formula, case, method, remark, initial-state chemical shift of the O 1s binding energy from its mean in the defect-free film [eV], initial-state ΔBE(O 1s) vs. the same atom without the defect [eV]
amorphous Ga2O3, "O atom (bonded to 3 Ga; 2.50 Å from the defect) at interstitial H (charge -1; as H on metal; nearest metals Ga at 1.6 Å, Ga at 2.5 Å, Ga at 3.0 Å, Ga at 3.2 Å and Ga at 3.3 Å)", r2SCAN, "not checked against measurements; a learned potential made the glass; usually not the lowest form at this charge; includes a lasting rearrangement of the glass; without the cell's charged background, about 0.2 eV higher per unit of positive charge; with the core hole its sign may differ", 0.21, -0.05
amorphous InGaZnO4 quenched at 270 K/ps, "O atom (bonded to 2 In and 1 Ga; 3.42 Å from the defect) at interstitial H (charge +1; as a hydroxyl; nearest metals Zn at 2.6 Å, In at 2.6 Å, In at 2.7 Å, Zn at 2.9 Å and Ga at 3.2 Å)", r2SCAN, "not checked against measurements; a learned potential made the glass; includes a lasting rearrangement of the glass; without the cell's charged background, about 0.2 eV higher per unit of positive charge; with the core hole its sign may differ", 0.62, 0.14
amorphous oxide with a metal composition of In:Ga:Zn = 3:2:1, "O atom (bonded to 3 In and 1 Ga; 3.56 Å from the defect) at an O vacancy (charge 0; the missing O was bonded to 1 In, 1 Ga and 1 Zn; nearest metals Zn at 2.1 Å, In at 2.3 Å, Ga at 2.5 Å, Ga at 2.6 Å and Zn at 3.2 Å)", r2SCAN, not checked against measurements; a learned potential made the glass; with the core hole its sign may differ, 0.37, 0.04
amorphous oxide with a metal composition of In:Ga:Zn = 1:3:6, "O atom (bonded to 2 Ga and 1 Zn; 3.38 Å from the defect) at an O vacancy with one H 3.7 Å away (charge -1; as H on metal; the missing O was bonded to 1 Ga and 3 Zn; the metals nearest to the vacant site are Ga at 1.3 Å, Ga at 1.7 Å, Zn at 2.3 Å, Zn at 3.3 Å and Zn at 3.4 Å)", r2SCAN, "not checked against measurements; a learned potential made the glass; metals trap two of the electrons, and in HSE06 such forms are almost never as stable as charge +1; without the cell's charged background, about 0.2 eV higher per unit of positive charge; with the core hole its sign may differ", 0.40, -0.14
amorphous In-Ga-Zn oxide (In:Ga:Zn = 2:3:1), "O atom (bonded to 2 In and 1 Ga; 2.61 Å from the defect) at an O vacancy holding one H (charge -1; as H on metal; the missing O was bonded to 2 In and 2 Ga; nearest metals In at 1.6 Å, In at 2.1 Å, Ga at 2.2 Å, Ga at 2.3 Å and Zn at 3.4 Å)", r2SCAN, "not checked against measurements; a learned potential made the glass; metals trap two of the electrons, and in HSE06 such forms are almost never as stable as charge +1; without the cell's charged background, about 0.2 eV higher per unit of positive charge; with the core hole its sign may differ", -0.20, -0.01
non-crystalline In-Ga oxide of metal composition In:Ga = 1:2, "O atom (bonded to 2 In and 1 Ga; 3.97 Å from the defect) at interstitial H (charge +1; as a hydroxyl; nearest metals Ga at 2.5 Å, In at 2.6 Å, Ga at 2.6 Å, In at 2.7 Å and In at 2.9 Å)", r2SCAN, "not checked against measurements; a learned potential made the glass; without the cell's charged background, about 0.2 eV higher per unit of positive charge; with the core hole its sign may differ", -0.21, 0.19
amorphous oxide with a metal composition of In:Ga:Zn = 1:4:1, "O atom (bonded to 1 In and 2 Ga; 3.43 Å from the defect) at an O vacancy holding one H (charge -1; as H on metal; the missing O was bonded to 2 Ga and 1 Zn; nearest metals Ga at 1.5 Å, Ga at 1.5 Å, Zn at 2.1 Å, Zn at 3.5 Å and Zn at 3.6 Å)", r2SCAN, "not checked against measurements; a learned potential made the glass; metals trap two of the electrons, and in HSE06 such forms are almost never as stable as charge +1; without the cell's charged background, about 0.2 eV higher per unit of positive charge; with the core hole its sign may differ", 0.00, 0.00
amorphous In-Ga oxide (In:Ga = 1:5), "O atom (bonded to 3 Ga; to 1 In and 3 Ga without the defect; 2.37 Å from the defect) at an O vacancy (charge +2; the missing O was bonded to 1 In and 2 Ga; nearest metals Ga at 1.7 Å, Ga at 2.3 Å, In at 2.5 Å, Ga at 3.0 Å and Ga at 3.2 Å)", r2SCAN, "not checked against measurements; a learned potential made the glass; without the cell's charged background, about 0.2 eV higher per unit of positive charge; with the core hole its sign may differ", 0.54, 0.20
amorphous In-Ga oxide (In:Ga = 2:1), "O atom (bonded to 3 In and 1 Ga; 3.67 Å from the defect) at an O vacancy (charge 0; the missing O was bonded to 1 In and 2 Ga; nearest metals In at 1.8 Å, Ga at 1.8 Å, Ga at 2.7 Å, Ga at 3.0 Å and In at 3.6 Å)", r2SCAN, not checked against measurements; a learned potential made the glass; the structure isn't a minimum in HSE06; it may ionize in a larger cell; with the core hole its sign may differ, -0.32, 0.00
amorphous In-Ga-Zn oxide (In:Ga:Zn = 1:2:1), "O atom (bonded to 2 Ga and 1 Zn; 3.39 Å from the defect) at an O vacancy (charge +2; the missing O was bonded to 1 In, 1 Ga and 2 Zn; nearest metals Ga at 2.5 Å, In at 2.6 Å, Zn at 2.6 Å, Zn at 3.4 Å and Ga at 3.5 Å)", r2SCAN, "not checked against measurements; a learned potential made the glass; without the cell's charged background, about 0.2 eV higher per unit of positive charge; with the core hole its sign may differ", 0.82, 0.10
amorphous Ga-Zn oxide (Ga:Zn = 5:1), "O atom (bonded to 3 Ga; 2.74 Å from the defect) at interstitial H (charge -1; as H on metal; nearest metals Ga at 1.7 Å, Ga at 1.9 Å, Ga at 2.7 Å, Ga at 3.3 Å and Ga at 3.4 Å)", r2SCAN, "not checked against measurements; a learned potential made the glass; usually not the lowest form at this charge; without the cell's charged background, about 0.2 eV higher per unit of positive charge; with the core hole its sign may differ", 0.04, -0.02
amorphous oxide with a metal composition of In:Ga:Zn = 2:1:2, "O atom (bonded to 2 In and 1 Zn; to 3 In and 1 Zn without the defect; 3.62 Å from the defect) at an O vacancy (charge 0; the missing O was bonded to 2 In and 2 Ga; nearest metals In at 1.9 Å, Ga at 2.1 Å, Ga at 2.2 Å, In at 2.4 Å and Zn at 2.9 Å)", r2SCAN, not checked against measurements; a learned potential made the glass; it may ionize in a larger cell; with the core hole its sign may differ, -0.50, -0.05
non-crystalline In-Ga oxide of metal composition In:Ga = 1:1, "O atom (bonded to 1 In and 2 Ga; 3.93 Å from the defect) at an O vacancy holding one H (charge +1; as H on metal; the missing O was bonded to 1 In and 2 Ga; nearest metals Ga at 1.9 Å, In at 2.2 Å, Ga at 2.4 Å, Ga at 2.9 Å and Ga at 3.5 Å)", r2SCAN, "not checked against measurements; a learned potential made the glass; without the cell's charged background, about 0.2 eV higher per unit of positive charge; with the core hole its sign may differ", 0.12, 0.07
amorphous oxide with a metal composition of In:Ga:Zn = 3:1:1, "O atom (bonded to 2 In and 2 Zn; to 2 In and 1 Zn without the defect; 3.59 Å from the defect) at interstitial H (charge -1; as H on metal; nearest metals Ga at 1.8 Å, In at 1.9 Å, Zn at 3.0 Å, In at 3.4 Å and In at 3.4 Å)", r2SCAN, "not checked against measurements; a learned potential made the glass; usually not the lowest form at this charge; without the cell's charged background, about 0.2 eV higher per unit of positive charge; with the core hole its sign may differ", -0.30, -0.11
non-crystalline Ga-Zn oxide of metal composition Ga:Zn = 2:1, "O atom (bonded to 2 Ga and 1 Zn; 3.55 Å from the defect) at interstitial H (charge -1; as a hydroxyl; nearest metals Ga at 2.4 Å, Ga at 2.6 Å, Ga at 2.9 Å, Zn at 3.0 Å and Ga at 3.1 Å)", r2SCAN, "not checked against measurements; a learned potential made the glass; metals trap two of the electrons; without the cell's charged background, about 0.2 eV higher per unit of positive charge; with the core hole its sign may differ", 0.18, -0.16
non-crystalline In-Zn oxide of metal composition In:Zn = 5:1, "O atom (bonded to 4 In; 3.45 Å from the defect) at an O vacancy holding one H (charge +1; as H on metal; the missing O was bonded to 3 In; nearest metals In at 1.9 Å, In at 2.0 Å, In at 2.1 Å, Zn at 3.5 Å and In at 3.5 Å)", r2SCAN, "not checked against measurements; a learned potential made the glass; without the cell's charged background, about 0.2 eV higher per unit of positive charge; with the core hole its sign may differ", 0.00, -0.24
non-crystalline In-Zn oxide of metal composition In:Zn = 1:5, "O atom (bonded to 4 Zn; 2.62 Å from the defect) at interstitial H (charge -1; as H on metal; nearest metals Zn at 1.6 Å, In at 1.9 Å, Zn at 2.2 Å, Zn at 3.1 Å and In at 3.2 Å)", r2SCAN, "not checked against measurements; a learned potential made the glass; usually not the lowest form at this charge; includes a lasting rearrangement of the glass; without the cell's charged background, about 0.2 eV higher per unit of positive charge; with the core hole its sign may differ", 0.12, 0.31
non-crystalline Ga-Zn oxide of metal composition Ga:Zn = 1:1, "O atom (bonded to 1 Ga and 2 Zn; 3.56 Å from the defect) at interstitial H (charge -1; as a hydroxyl; nearest metals Ga at 2.3 Å, Zn at 2.4 Å, Zn at 2.6 Å, Zn at 2.7 Å and Zn at 2.9 Å)", r2SCAN, "not checked against measurements; a learned potential made the glass; metals trap two of the electrons; without the cell's charged background, about 0.2 eV higher per unit of positive charge; with the core hole its sign may differ", -0.38, -0.02
amorphous oxide with a metal composition of In:Ga:Zn = 10:1:1, "O atom (bonded to 4 In; 2.48 Å from the defect) at an O vacancy (charge 0; the missing O was bonded to 4 In; nearest metals In at 1.4 Å, In at 2.1 Å, In at 2.2 Å, In at 2.5 Å and In at 3.8 Å)", r2SCAN, not checked against measurements; a learned potential made the glass; it may ionize in a larger cell; with the core hole its sign may differ, 0.53, 0.29
non-crystalline In-Zn oxide of metal composition In:Zn = 2:1, "O atom (bonded to 3 In and 1 Zn; 3.99 Å from the defect) at interstitial H (charge -1; as a hydroxyl; nearest metals Zn at 2.4 Å, In at 2.8 Å, In at 2.9 Å, In at 3.0 Å and In at 3.1 Å)", r2SCAN, "not checked against measurements; a learned potential made the glass; metals trap two of the electrons, and in HSE06 such forms are almost never as stable as charge +1; without the cell's charged background, about 0.2 eV higher per unit of positive charge; with the core hole its sign may differ", 0.48, -0.28
amorphous In-Ga-Zn oxide (In:Ga:Zn = 2:1:3), "O atom (bonded to 2 In and 1 Ga; to 2 In, 1 Ga and 1 Zn without the defect; 2.74 Å from the defect) at an O vacancy (charge 0; the missing O was bonded to 1 Ga and 2 Zn; nearest metals Ga at 1.4 Å, Zn at 1.5 Å, Zn at 2.1 Å, Zn at 3.1 Å and In at 3.5 Å)", r2SCAN, not checked against measurements; a learned potential made the glass; with the core hole its sign may differ, 0.02, -0.39
amorphous In-Ga oxide (In:Ga = 3:1), "O atom (bonded to 4 In; 2.96 Å from the defect) at an O vacancy (charge +2; the missing O was bonded to 3 In; nearest metals In at 2.5 Å, In at 2.6 Å, In at 2.9 Å, Ga at 3.1 Å and In at 3.2 Å)", r2SCAN, "not checked against measurements; a learned potential made the glass; includes a lasting rearrangement of the glass; without the cell's charged background, about 0.2 eV higher per unit of positive charge; with the core hole its sign may differ", 0.52, 0.06
amorphous oxide with a metal composition of In:Ga:Zn = 5:1:6, "O atom (bonded to 3 In and 1 Ga; 3.50 Å from the defect) at interstitial H (charge -1; as a hydroxyl; nearest metals Zn at 2.6 Å, In at 2.7 Å, Ga at 2.8 Å, In at 2.9 Å and In at 2.9 Å)", r2SCAN, "not checked against measurements; a learned potential made the glass; it may ionize in a larger cell; metals trap two of the electrons, and in HSE06 such forms are almost never as stable as charge +1; without the cell's charged background, about 0.2 eV higher per unit of positive charge; with the core hole its sign may differ", 0.52, 0.00
amorphous oxide with a metal composition of In:Ga:Zn = 1:1:2, "O atom (bonded to 1 In and 2 Zn; to 2 In and 2 Zn without the defect; 2.14 Å from the defect) at an O vacancy (charge 0; the missing O was bonded to 1 In and 2 Zn; nearest metals Zn at 1.9 Å, Zn at 2.0 Å, Ga at 2.7 Å, In at 2.7 Å and Zn at 3.5 Å)", r2SCAN, not checked against measurements; a learned potential made the glass; with the core hole its sign may differ, 0.43, 0.61
amorphous oxide with a metal composition of In:Ga:Zn = 1:3:2, "O atom (bonded to 2 Ga and 2 Zn; to 2 Ga and 1 Zn without the defect; 2.80 Å from the defect) at an O vacancy with one H 3.6 Å away (charge -1; as H on metal; the missing O was bonded to 1 Ga and 3 Zn; the metals nearest to the vacant site are Zn at 1.2 Å, Ga at 1.6 Å, Zn at 2.4 Å, Ga at 3.0 Å and Ga at 3.5 Å)", r2SCAN, "not checked against measurements; a learned potential made the glass; metals trap two of the electrons, and in HSE06 such forms are almost never as stable as charge +1; without the cell's charged background, about 0.2 eV higher per unit of positive charge; with the core hole its sign may differ", 0.59, 0.38
amorphous Ga-Zn oxide (Ga:Zn = 1:5), "O atom (bonded to 4 Zn; 2.84 Å from the defect) at interstitial H (charge -1; as H on metal; nearest metals Zn at 1.6 Å, Zn at 1.7 Å, Zn at 2.7 Å, Zn at 2.9 Å and Zn at 3.0 Å)", r2SCAN, "not checked against measurements; a learned potential made the glass; usually not the lowest form at this charge; includes a lasting rearrangement of the glass; without the cell's charged background, about 0.2 eV higher per unit of positive charge; with the core hole its sign may differ", 0.26, 0.10
non-crystalline Ga-Zn oxide of metal composition Ga:Zn = 1:2, "O atom (bonded to 4 Zn; 3.21 Å from the defect) at an O vacancy holding two H (charge +2; as one H on metal and a hydroxyl; the missing O was bonded to 1 Ga and 3 Zn; nearest metals Zn at 1.7 Å, Zn at 2.0 Å, Zn at 2.9 Å, Ga at 3.0 Å and Zn at 3.1 Å)", r2SCAN, "not checked against measurements; a learned potential made the glass; includes a lasting rearrangement of the glass; without the cell's charged background, about 0.2 eV higher per unit of positive charge; with the core hole its sign may differ", -0.24, -0.11
non-crystalline In-Zn oxide of metal composition In:Zn = 1:3, "O atom (neighbours Zn at 1.91 Å (which has 3 O), In at 2.11 Å (6 O), Zn at 2.13 Å (4 O), Zn at 2.18 Å (4 O); 2.73 Å from the defect) at an O vacancy (charge +2; the missing O was bonded to 4 Zn; nearest metals Zn at 1.5 Å, Zn at 1.9 Å, Zn at 2.8 Å, Zn at 2.9 Å and Zn at 3.0 Å)", r2SCAN, "not checked against measurements; a learned potential made the glass; includes a lasting rearrangement of the glass; without the cell's charged background, about 0.2 eV higher per unit of positive charge; with the core hole its sign may differ", 0.60, 0.75